Relaxed structures from a DFT study of As on Al's site at the Al core of the 90° Shockley partial in AlAs (F-43m)

They can include metastable forms and reference structures, such as a clean host or a free molecule. Learned potentials proposed many of the starting structures, and made any amorphous part.

The defect in the dipole's cell (Al287As289), relaxed in r2SCAN:
576
Lattice="19.6482 -19.728 0.0167 22.0094 19.728 -0.0284 0 0 16.0645" pbc="T T T"
As 20.443 -16.856 0.012
Al 22.73 -16.023 0.017
As 15.68 -13.559 0.022
As 22.632 -13.567 0.008
Al 18 -12.736 0.019
As 10.993 -10.274 0.028
As 17.976 -10.269 0.014
Al 13.324 -9.432 0.008
Al 20.297 -9.449 0.01
As 20.337 -6.987 0.008
Al 29.489 -6.267 0.017
Al 22.658 -6.158 0.002
Al 8.618 -6.143 0.022
Al 15.718 -6.15 0.006
As 29.515 -3.851 0.004
As 8.533 -3.668 0.022
As 15.852 -3.69 0.003
As 22.791 -3.698 -0.003
As 36.227 -3.722 0.048
Al 3.818 -2.875 0.016
Al 18.217 -2.868 0.001
As 3.503 -0.415 0.031
As 18.575 -0.424 -0.005
As 38.188 -0.416 0
Al 7.896 0.516 0.033
As 35.469 2.833 0.024
As 7.628 2.945 0.003
As 21.204 2.875 -0.007
As 14.406 3.024 0
Al 23.545 3.704 -0.01
Al 37.78 3.697 0.005
Al 9.885 3.815 0.043
Al 16.704 3.762 0.003
As 30.668 6.086 0.027
As 16.759 6.204 0.008
As 23.646 6.167 -0.004
Al 12.18 7.019 0
Al 19.06 7.014 0
Al 25.982 6.972 0
Al 32.997 6.954 0.015
As 12.159 9.446 -0.007
As 26.008 9.443 -0.001
As 19.067 9.466 0.005
Al 14.461 10.258 0.026
Al 21.371 10.289 -0.003
Al 28.336 10.264 0.011
As 21.324 12.748 -0.004
As 28.306 12.741 -0.002
Al 16.693 13.558 0.017
Al 23.631 13.566 -0.008
As 23.52 16.028 -0.018
Al 18.846 16.859 0.001
Al 31.767 -2.949 0.113
As 31.455 -0.583 0.102
Al 35.806 0.354 0.106
Al 13.906 0.634 0.103
Al 30.672 3.581 0.067
As 14.416 12.697 0.057
Al 11.612 0.613 1.544
As 12.271 -3.597 1.897
Al 24.384 0.411 1.925
As 16.983 -16.845 2.028
Al 19.285 -16.018 2.024
As 19.177 -13.558 2.021
As 26.068 -13.506 2
Al 14.477 -12.765 2.032
Al 21.481 -12.735 2.018
As 14.477 -10.276 2.023
As 21.449 -10.278 2.015
As 28.343 -10.262 2.003
Al 30.661 -9.498 2.016
Al 9.829 -9.419 2.038
Al 16.811 -9.448 2.024
Al 23.753 -9.449 2.013
As 30.646 -7.077 2.008
As 16.855 -6.975 2.027
As 23.778 -6.997 2.011
As 9.842 -6.917 2.029
Al 19.194 -6.158 2.018
Al 26.088 -6.187 2.004
Al 12.194 -6.087 1.971
As 5.036 -3.676 2.032
As 19.328 -3.696 2.021
As 26.175 -3.735 1.999
Al 21.673 -2.86 2.002
Al 28.482 -2.927 1.999
Al 14.705 -2.805 1.987
As 28.82 -0.485 2.016
As 15.183 -0.383 1.999
As 22.015 -0.411 1.989
Al 4.645 0.429 2.048
Al 17.498 0.42 2.008
Al 39.342 0.424 1.981
As 4.224 2.871 2.006
As 17.772 2.875 2.01
As 24.707 2.865 1.987
As 10.993 2.954 1.999
Al 27.09 3.646 1.984
Al 34.218 3.56 2.043
Al 20.083 3.71 2.004
Al 6.465 3.786 2.001
Al 13.266 3.821 1.999
As 27.153 6.127 1.999
As 34.16 6.074 2.016
As 13.311 6.247 2.017
As 20.184 6.17 2.007
Al 29.502 6.931 2.036
Al 8.715 7.038 1.984
Al 15.621 7.014 2.016
Al 22.498 6.998 2.003
As 29.52 9.429 2.018
As 15.616 9.453 2.024
As 22.526 9.462 2.005
Al 17.911 10.281 2.012
Al 24.845 10.282 2.005
As 17.861 12.73 2.012
As 24.813 12.751 2.003
Al 20.152 13.562 2.004
Al 27.132 13.582 2.008
As 20.036 16.016 1.993
Al 22.32 16.85 1.988
As 22.029 19.308 1.966
Al 32.916 -6.2 2.08
As 32.866 -3.76 2.142
Al 7.355 -2.801 2.059
Al 35.105 -2.802 2.057
As 34.581 -0.429 2.053
As 7.033 -0.341 2.14
As 31.808 2.736 2.114
Al 31.233 0.304 2.294
As 11.848 -0.421 3.776
Al 27.672 0.397 3.923
Al 35.912 0.383 3.876
As 20.441 -16.852 4.034
Al 22.73 -16.018 4.034
As 15.691 -13.553 4.035
As 22.632 -13.564 4.027
Al 18.01 -12.733 4.03
Al 24.922 -12.725 4.024
As 10.993 -10.284 4.039
As 17.983 -10.27 4.028
As 24.886 -10.282 4.021
Al 20.302 -9.451 4.025
Al 27.188 -9.479 4.014
Al 13.316 -9.411 4.025
As 20.339 -6.991 4.023
As 27.186 -7.049 4.013
As 13.338 -6.916 4.011
Al 29.503 -6.325 4.014
Al 22.657 -6.162 4.019
Al 15.695 -6.119 4.029
Al 8.679 -6.027 4.036
As 29.495 -3.917 3.986
As 22.776 -3.705 4.015
As 36.274 -3.734 4.021
As 15.795 -3.645 4.036
As 8.709 -3.499 4.037
Al 3.786 -2.88 4.027
Al 25.099 -2.885 4.005
Al 11.191 -2.791 3.955
Al 18.182 -2.85 4.023
As 3.447 -0.426 3.998
As 25.365 -0.43 3.994
As 38.269 -0.413 4
Al 1.122 0.423 3.999
Al 20.893 0.425 4.012
As 28.22 2.823 4.026
As 35.497 2.846 4.033
As 14.344 2.877 3.985
As 21.21 2.876 4.009
As 7.573 3.023 4.005
Al 16.645 3.706 4.012
Al 23.55 3.703 3.993
Al 37.802 3.708 4.007
Al 9.862 3.825 4.003
As 16.732 6.161 4.02
As 23.654 6.17 4.005
As 9.867 6.257 3.98
Al 32.996 6.944 4.02
Al 12.17 7.039 4.02
Al 19.038 6.988 4.013
Al 25.989 6.986 4
As 19.055 9.443 4.014
As 12.16 9.466 4.018
As 26.026 9.464 4.008
Al 14.467 10.257 4.029
Al 21.359 10.274 4.013
Al 28.357 10.301 4.015
As 14.436 12.692 4.043
As 21.313 12.732 4.01
As 28.36 12.796 4.008
Al 16.714 13.549 4.02
Al 23.618 13.554 4.008
As 23.497 16.013 3.999
Al 18.886 16.859 4.004
As 18.533 -0.403 4.06
Al 14.134 0.411 4.055
Al 30.651 3.572 4.104
As 30.659 6.075 4.065
Al 31.717 -3.031 4.189
Al 8.059 0.626 4.239
As 31.248 -0.62 4.712
Al 10.367 0.626 5.393
As 28.93 -0.614 5.758
As 34.91 -0.453 5.937
Al 19.282 -16.017 6.046
As 19.175 -13.557 6.042
As 26.068 -13.514 6.042
Al 14.514 -12.722 6.041
Al 21.482 -12.735 6.037
As 21.449 -10.278 6.035
As 28.344 -10.259 6.023
As 14.49 -10.244 6.035
Al 23.755 -9.451 6.03
Al 30.657 -9.484 6.042
Al 9.829 -9.419 6.042
Al 16.823 -9.436 6.033
As 30.65 -7.054 6.042
As 16.861 -6.97 6.027
As 23.78 -7 6.028
As 9.84 -6.92 6.038
Al 19.198 -6.156 6.029
Al 26.094 -6.207 6.026
Al 12.185 -6.072 6.037
As 26.173 -3.758 6.016
As 5.005 -3.712 6.024
As 19.327 -3.697 6.024
As 12.246 -3.58 6.047
Al 28.49 -3.026 5.982
Al 21.668 -2.863 6.021
Al 35.149 -2.917 6.028
Al 7.311 -2.822 6.02
As 6.74 -0.417 6.035
As 21.99 -0.413 6.024
Al 4.469 0.42 6.038
Al 24.316 0.439 6.001
Al 39.367 0.432 5.997
As 4.217 2.879 6.027
As 10.995 2.947 5.958
As 17.752 2.871 6.025
As 24.678 2.886 6.014
Al 13.283 3.745 5.996
Al 20.073 3.701 6.016
Al 27.042 3.699 5.999
Al 34.306 3.684 6.044
Al 6.477 3.772 6.025
As 13.303 6.19 6.008
As 20.177 6.163 6.021
As 27.135 6.165 6.02
As 34.204 6.157 6.031
Al 8.716 7.035 5.994
Al 15.605 6.996 6.025
Al 22.494 6.988 6.014
Al 29.485 6.962 6.042
As 15.609 9.44 6.033
As 29.513 9.45 6.028
As 22.519 9.45 6.019
Al 17.91 10.26 6.022
Al 24.839 10.266 6.016
As 17.868 12.707 6.017
As 24.799 12.731 6.014
Al 20.156 13.553 6.021
Al 27.116 13.555 6.009
As 20.044 16.01 6.013
Al 22.327 16.849 6.011
As 22.054 19.312 5.999
As 16.975 -16.843 6.051
Al 32.953 -6.271 6.082
As 32.924 -3.84 6.135
Al 14.663 -2.797 6.068
Al 17.384 0.426 6.079
As 31.971 2.817 6.138
As 14.998 -0.351 6.201
Al 32.663 0.431 6.404
As 10.213 -0.397 7.685
As 25.541 -0.414 7.932
Al 27.936 0.415 7.857
Al 35.974 0.388 7.938
Al 9.884 3.803 7.944
Al 22.731 -16.013 8.046
As 22.641 -13.556 8.047
Al 18.006 -12.731 8.05
Al 24.928 -12.698 8.04
As 17.979 -10.265 8.045
As 24.905 -10.253 8.041
Al 27.217 -9.458 8.04
Al 13.32 -9.421 8.047
Al 20.3 -9.445 8.041
As 20.34 -6.984 8.038
As 27.236 -7.007 8.037
As 13.356 -6.935 8.035
Al 22.661 -6.155 8.033
Al 29.547 -6.211 8.043
Al 8.608 -6.145 8.045
Al 15.712 -6.147 8.04
As 29.613 -3.752 8.029
As 36.281 -3.785 8.029
As 8.521 -3.681 8.034
As 15.841 -3.689 8.036
As 22.791 -3.694 8.025
Al 3.803 -2.89 8.041
Al 18.205 -2.867 8.039
Al 25.12 -2.861 8.01
Al 10.835 -2.783 7.951
As 18.557 -0.422 8.044
As 38.292 -0.43 8.015
Al 7.928 0.428 7.966
Al 20.884 0.429 8.025
As 7.64 2.888 7.995
As 21.194 2.88 8.032
As 28.251 2.858 7.982
As 14.405 3.005 8.028
Al 23.533 3.712 8.023
Al 37.804 3.709 8.037
Al 16.696 3.763 8.033
As 9.862 6.231 7.991
As 16.754 6.204 8.035
As 23.638 6.172 8.03
Al 12.173 7.002 8.011
Al 19.056 7.01 8.032
Al 25.973 6.979 8.032
Al 32.995 6.963 8.036
As 12.162 9.432 8.019
As 26.001 9.446 8.032
As 19.063 9.461 8.036
Al 14.466 10.233 8.048
Al 21.368 10.279 8.031
Al 28.329 10.263 8.037
As 21.318 12.736 8.032
As 28.298 12.733 8.025
Al 16.723 13.5 8.028
Al 23.625 13.552 8.026
As 23.507 16.011 8.022
Al 18.887 16.833 8.025
As 20.444 -16.851 8.057
As 15.684 -13.553 8.055
As 10.991 -10.268 8.057
As 3.431 -0.438 8.069
Al 1.107 0.421 8.061
As 35.488 2.832 8.056
Al 30.655 3.623 8.085
As 30.658 6.112 8.051
As 14.434 12.67 8.08
Al 31.937 -3.019 8.204
Al 13.976 0.608 8.295
As 32.502 -0.614 8.694
Al 11.618 0.64 9.392
As 34.762 -0.609 9.828
As 12.236 -3.515 9.937
As 28.819 -0.473 9.91
As 11.002 2.967 9.926
As 26.079 -13.537 10.037
As 21.452 -10.273 10.047
As 28.347 -10.3 10.046
Al 30.656 -9.518 10.038
Al 23.758 -9.442 10.045
As 30.642 -7.093 10.039
As 23.789 -6.989 10.04
Al 19.194 -6.161 10.048
Al 26.101 -6.18 10.035
Al 12.182 -6.032 10.012
As 19.331 -3.698 10.048
As 26.195 -3.722 10.019
Al 21.675 -2.858 10.031
Al 28.508 -2.931 10.024
Al 14.697 -2.821 10.028
As 6.938 -0.429 10.033
As 22.028 -0.41 10.012
Al 4.557 0.423 10.047
Al 24.386 0.425 9.961
Al 39.329 0.43 10.04
As 4.239 2.873 10.037
As 17.76 2.877 10.05
As 24.703 2.876 10.017
Al 20.074 3.712 10.047
Al 27.079 3.667 10.022
Al 6.497 3.752 9.97
Al 13.27 3.826 10.013
As 27.149 6.142 10.033
As 34.152 6.081 10.04
As 13.309 6.249 10.038
As 20.177 6.171 10.044
Al 8.734 6.989 10.018
Al 15.621 7.008 10.046
Al 22.494 6.995 10.042
As 29.518 9.445 10.046
As 22.519 9.457 10.043
Al 17.912 10.269 10.049
Al 24.839 10.272 10.042
As 24.8 12.737 10.04
Al 20.153 13.551 10.043
Al 27.12 13.557 10.037
As 20.034 16.008 10.041
Al 22.319 16.844 10.03
As 22.008 19.302 10.035
As 16.987 -16.842 10.066
Al 19.29 -16.012 10.063
As 19.176 -13.554 10.056
Al 14.476 -12.763 10.062
Al 21.482 -12.73 10.05
As 14.474 -10.273 10.056
Al 9.832 -9.41 10.067
Al 16.811 -9.45 10.055
As 16.855 -6.979 10.056
As 9.844 -6.909 10.053
Al 32.937 -6.311 10.13
As 5.012 -3.704 10.062
Al 35.149 -3.039 10.054
Al 7.341 -2.887 10.074
As 15.231 -0.422 10.116
Al 17.524 0.421 10.083
As 31.767 2.784 10.138
Al 34.2 3.576 10.054
Al 29.495 6.953 10.066
As 15.616 9.444 10.057
As 17.862 12.719 10.055
As 32.896 -3.886 10.239
Al 31.068 0.402 10.379
As 11.546 -0.264 11.827
Al 27.727 0.388 11.912
Al 24.922 -12.734 12.047
As 24.887 -10.289 12.05
Al 27.192 -9.493 12.046
As 27.184 -7.059 12.044
As 13.335 -6.898 12.037
Al 29.5 -6.331 12.044
Al 22.657 -6.159 12.045
As 29.493 -3.919 12.015
As 22.783 -3.702 12.037
Al 25.106 -2.877 12.027
Al 11.154 -2.71 12.009
As 25.406 -0.423 12.003
As 38.122 -0.421 11.984
Al 35.732 0.406 11.996
As 28.227 2.825 12.046
As 14.301 2.869 12.025
As 21.218 2.877 12.044
As 35.456 2.857 12.048
As 7.616 3.008 12.036
Al 9.94 3.709 11.968
Al 23.557 3.702 12.037
Al 37.791 3.695 12.036
As 9.882 6.159 12.031
As 23.657 6.168 12.042
Al 12.165 7.024 12.038
Al 25.993 6.981 12.046
As 12.147 9.45 12.045
As 26.026 9.459 12.045
As 28.356 12.789 12.041
Al 23.616 13.55 12.046
As 23.494 16.012 12.042
Al 18.863 16.852 12.039
As 20.45 -16.853 12.07
Al 22.738 -16.016 12.061
As 15.678 -13.566 12.065
As 22.631 -13.565 12.059
Al 18 -12.741 12.062
As 10.993 -10.275 12.07
As 17.978 -10.277 12.059
Al 20.298 -9.454 12.055
Al 13.313 -9.4 12.055
As 20.34 -6.994 12.051
Al 15.701 -6.129 12.062
Al 8.679 -6.05 12.065
As 36.26 -3.756 12.104
As 15.809 -3.663 12.065
As 8.705 -3.526 12.058
Al 3.787 -2.893 12.063
Al 18.196 -2.856 12.055
As 3.452 -0.432 12.052
As 18.596 -0.415 12.097
Al 1.11 0.419 12.059
Al 14.006 0.392 12.057
Al 20.94 0.423 12.053
Al 7.61 0.628 12.057
Al 30.637 3.624 12.145
Al 16.62 3.693 12.05
As 30.652 6.112 12.093
As 16.723 6.153 12.055
Al 19.031 6.985 12.052
Al 32.995 6.953 12.055
As 19.049 9.443 12.058
Al 14.466 10.219 12.073
Al 21.356 10.272 12.052
Al 28.357 10.296 12.053
As 14.438 12.647 12.11
As 21.309 12.733 12.054
Al 16.709 13.52 12.071
Al 31.714 -3.03 12.224
As 31.211 -0.617 12.619
As 28.901 -0.634 13.783
As 26.148 -3.762 14.04
Al 28.469 -3.049 14.025
Al 7.343 -2.88 14.043
Al 39.252 0.415 14.032
As 24.696 2.875 14.049
Al 20.074 3.701 14.047
Al 13.322 3.815 14.046
As 13.306 6.24 14.045
Al 8.728 7.002 14.026
As 24.806 12.736 14.049
Al 27.125 13.556 14.046
Al 22.312 16.858 14.047
As 21.986 19.315 14.028
As 16.957 -16.851 14.077
Al 19.27 -16.027 14.074
As 19.164 -13.566 14.073
As 26.073 -13.519 14.064
Al 14.512 -12.723 14.075
Al 21.471 -12.743 14.068
As 21.44 -10.285 14.065
As 28.343 -10.29 14.052
As 14.492 -10.247 14.058
Al 23.745 -9.457 14.055
Al 30.65 -9.496 14.072
Al 9.833 -9.419 14.081
Al 16.825 -9.44 14.066
As 30.628 -7.071 14.075
As 16.868 -6.976 14.059
As 23.767 -7.006 14.054
As 9.844 -6.915 14.074
Al 32.925 -6.271 14.121
Al 19.204 -6.16 14.06
Al 26.078 -6.211 14.051
Al 12.188 -6.061 14.065
As 5.018 -3.704 14.062
As 19.341 -3.702 14.054
As 12.254 -3.55 14.064
Al 21.683 -2.864 14.052
Al 35.084 -2.912 14.098
Al 14.691 -2.801 14.093
As 34.819 -0.454 14.051
As 6.894 -0.422 14.079
As 22.041 -0.418 14.059
Al 4.534 0.425 14.056
Al 17.419 0.419 14.083
Al 24.377 0.422 14.051
As 31.956 2.844 14.133
As 4.237 2.877 14.053
As 17.751 2.869 14.053
As 11.002 3.007 14.079
Al 27.065 3.669 14.052
Al 34.278 3.691 14.091
Al 6.487 3.777 14.079
As 27.147 6.144 14.058
As 20.178 6.163 14.055
As 34.203 6.163 14.063
Al 15.621 7.007 14.066
Al 22.497 6.988 14.05
Al 29.491 6.961 14.094
As 15.613 9.445 14.084
As 22.523 9.452 14.054
As 29.516 9.45 14.067
Al 17.909 10.276 14.067
Al 24.843 10.268 14.053
As 17.858 12.727 14.081
Al 20.147 13.569 14.059
As 20.024 16.029 14.056
As 32.869 -3.847 14.183
As 15.039 -0.361 14.161
Al 32.546 0.433 14.35
As 11.644 0.64 14.321
Al 28.055 0.344 15.945
As 13.366 -6.95 16.049
Al 10.879 -2.854 16.016
As 10.151 -0.442 15.965
As 25.585 -0.423 15.993
Al 20.905 0.422 16.048
As 28.277 2.814 16.028
As 9.87 6.238 16.042
Al 24.913 -12.706 16.067
As 24.884 -10.268 16.064
Al 27.193 -9.479 16.058
As 27.186 -7.044 16.061
Al 25.118 -2.854 16.051
Al 1.133 0.418 16.061
